DSH gives a neutral bromine monovacancy in YInSnBr6 (space group P312, trigonal) (27-site supercell) a calculated occupied-unoccupied gap of 2.446 eV, a cell spin magnetic moment of 1 Bohr magnetons and a max. atomic spin moment ms of 0.311 Bohr magnetons.
SCAN gives a substitutional arsenic impurity at the carbon site (site 2 of 2) in 4H-silicon carbide (x_As = 25%) a calculated occupied-unoccupied gap of 0.000 eV.
r2SCAN+rVV10 predicts that Sb substituting for V in VMoO5 (space group P4/n) (1 in 4) has a calculated occupied-unoccupied gap of 0.000 eV.
TM predicts that a substitutional niobium impurity at the antimony site (6-fold site) in Sb4Te3 (space group R-3m, rhombohedral) (site fraction 1/28) (remark: doubtful: the moment doesn't fit the electron count, so bands are partly filled on this k-mesh) has a calculated occupied-unoccupied gap of 0.000 eV.
HSE12 gives a substitutional aluminum impurity at the indium site (site 2 of 4) in In4NAs3 (space group P21, monoclinic) (site fraction 1/16) a calculated occupied-unoccupied gap of 0.066 eV.
PBEsol predicts that neutral oxygen in an interstitial position in ordered InP0.375As0.625 (space group R3m, rhombohedral) (48-site supercell) has a calculated occupied-unoccupied gap of 0.000 eV.
HSE06 gives a substitutional bismuth impurity at the tellurium site (site 1 of 2) in Mg3Zn3Se4Te2 (space group P3m1, trigonal) (site fraction 1/6) a calculated occupied-unoccupied gap of 0.000 eV.
HISS predicts that a substitutional sulfur impurity at the chlorine site in CsMgTlCl6 (space group P312, trigonal) (site fraction 1/18) has a calculated occupied-unoccupied gap of 2.878 eV, a cell spin magnetic moment of 1 Bohr magnetons and a max. atomic spin moment ms of 0.731 Bohr magnetons.
HSE06 gives a substitutional antimony impurity at the tellurium site (site 1 of 4) in Cd4ZnSTe4 (space group R3m, rhombohedral) (site fraction 1/16) a calculated occupied-unoccupied gap of 0.000 eV.
DD-r2SCANH predicts that Sb substituting for Se (site 2 of 2) in Mg2SeTe (space group Cm) (1 in 12) has a calculated occupied-unoccupied gap of 1.844 eV, a cell spin magnetic moment of 1 Bohr magnetons and a max. atomic spin moment ms of 0.380 Bohr magnetons.
DSH gives AuPO4 (space group C2/c) a calculated occupied-unoccupied gap of 5.247 eV.
BLYP gives a substitutional bismuth impurity at the mercury site (next to 1 Se and 3 Te) in CdHg3SeTe3 (space group Amm2, orthorhombic) (site fraction 1/12) a calculated occupied-unoccupied gap of 0.000 eV.
AM05 gives a substitutional germanium impurity at the lead site in pyrite-type lead(IV) oxide (site fraction 1/16) a calculated occupied-unoccupied gap of 0.000 eV.
revTPSS gives Sb substituting for Si in Ge7Si (space group P21/m) (1 in 4) a calculated occupied-unoccupied gap of 0.000 eV.
LDA predicts that Pb6Se5Te (space group Pmmm, orthorhombic) has a calculated occupied-unoccupied gap of 0.111 eV.
r2SCAN0 predicts that a substitutional zinc impurity at the tin site in SrSn2 (space group P-3m1, trigonal) (site fraction 1/18) has a calculated occupied-unoccupied gap of 0.000 eV.
r2SCAN predicts that As substituting for S in CoAl2S4 (space group I41/amd) (1 in 16) (remark: not the ground state; doubtful: the moment doesn't fit the electron count, so bands are partly filled on this k-mesh) has a calculated occupied-unoccupied gap of 0.000 eV.
AK13 gives a substitutional antimony impurity at the tellurium site (site 3 of 3) in In4Ga4Se5Te3 (space group Pm, monoclinic) (site fraction 1/6) a calculated occupied-unoccupied gap of 0.000 eV.
HSE06 predicts that a neutral N vacancy in SrCaNI (space group P-6m2) (32-atom cell) has a calculated occupied-unoccupied gap of 0.000 eV.
rev-vdW-DF2 gives Ag2SnTe3 (space group Cc) a calculated occupied-unoccupied gap of 0.059 eV.
LDA gives ordered Si0.5Ge0.375Sn0.125 (space group Cmm2, orthorhombic) a calculated occupied-unoccupied gap of 0.109 eV.
PBEsol predicts that As substituting for Te (next to 3 Hg and 1 Zn) in MgHg2Zn3Te6 (space group Cm) (16.7% As) has a calculated occupied-unoccupied gap of 0.000 eV.
PBEsol gives W9TlSi17 (space group C2) a calculated occupied-unoccupied gap of 0.000 eV.
LDA+U gives a substitutional cadmium impurity at the gold site in AuCuF6 (space group R-3, rhombohedral) (site fraction 1/4) a calculated occupied-unoccupied gap of 0.000 eV.